Calculated properties

Zr(NMe2)4 adsorbed on amorphous Al2O3 with 7.2 OH per nm², molecular adsorption, coverage 0.45 nm⁻² by ωB97M-V//r2SCAN+rVV10 (remark: not checked against measurements; one small patch, and a learned potential made the glass; the surface is metastable, as it has a lower form; at best metastable, as a reacted form is lower in r2SCAN+rVV10) -> adsorption energy (negative if bound) -2.24 eV